Computed values

1. InGaAlP3(010) surface in #9, 17.8 Å slab: WC theoretical band gap 1.18 eV
2. Mg3Ru2Ga3 in P-62m, neutral Ga-on-Mg antisite, 24-atom cell, from the pure elements: HSE06 (remark: doubtful: it includes the strain energy of another functional's geometry) formation energy -0.08 eV
3. Ru5Ir4(100) surface in #139, 4.0 Å slab: LDA work function 4.42 eV
4. Co2WSi3 in #115, niobium-on-tungsten substitution, 1 out of 4: r2SCAN substitution energy -0.67 eV
5. La2PtCuGe4 in #5, potassium-on-lanthanum substitution (next to 4 Cu, 10 Ge and 1 Pt), 1 out of 8: PBEsol substitution energy 2.74 eV
6. NbWS3Te in #25, iron-on-tungsten substitution (6-fold site), 25% Fe-doped: revTPSS density of states within about 0.4 eV of the Fermi level 0.410 states/eV per atom
7. MgZrPd2, (110) film, about 9 Å thick, with Zn for the outermost Mg: MS1 theoretical band gap 0.00 eV
8. ordered Si0.375Ge0.625 in #38: LDA theoretical band gap 0.00 eV
9. CsRbSc2S4 in Pm: HISS (remark: doubtful: it includes the strain energy of another functional's geometry) energy of mixing from CsScS2 and RbScS2 in the R3m structure 5.181 meV/atom
10. ordered Rb2Al1.5In1.5 in #44: PBEsol+D3(BJ) (remark: doubtful: it includes the strain energy of another functional's geometry) energy of mixing from Rb2In3 and Rb2Al3 in the I4/mmm structure 39.88 meV/atom
11. LaIrGe(11-20) surface in #194, 8.5 Å slab: r2SCAN mean distance to the nearest neighbour 2.608 Å, distance between the film's outermost nuclei 6.889 Å, shortest distance between two atoms 2.395 Å
12. Fe3Al2Si in #164, indium-on-silicon substitution, 1 out of 9: PBEsol density of states within about 0.4 eV of the Fermi level 0.934 states/eV per atom, spin polarisation near the Fermi level -34.61 %, net spin moment of the cell 9.912 μB, largest spin moment on one atom 0.559 μB
13. K3LaBr6(11-20) surface in #148, 16.5 Å slab: HSE06 theoretical band gap 4.86 eV
14. ordered Mg0.5Zn0.5O in #51: PBEsol formation energy -2.07 eV/atom
15. HfNiGe in F-43m: r2SCAN formation energy -0.80 eV/atom
16. BaZnSn(11-20) surface in #194, 9.3 Å slab: r2SCAN+SOC electron affinity 2.91 eV